At the r²SCAN level, orthorhombic tridymite (SiO2) [C2221] (+2% uniaxial deformation along [010]) shows an electron effective mass of 0.55 m₀. Measurements on SiO2 (amorphous) find an electron mass of 0.5 m_e (film, tunnelling effective mass, thermally grown thin oxide, Fowler-Nordheim tunnelling). At the GGA-PBE level, orthorhombic calcium lanthanum gold silicide CaLaAuSi3 [Amm2] (remark: doubtful) shows a density of electronic states g(E) within roughly 0.4 eV on either side of the Fermi level of 0.404 states/eV per atom.